First-principles data

| Crystal | Method | Dimensionless electron–phonon coupling λel-ph | Electronic MFP λe (T = 300 K) [nm] | measured |
|---|---|---|---|---|
| fcc Zr | DFT-r2SCAN | 1.306 | 1.929 | Zr (hcp, P63/mmc): electron–phonon coupling constant = 0.41 |
| fcc Ca | DFT-PBEsol | 0.151 | 15.81 | - |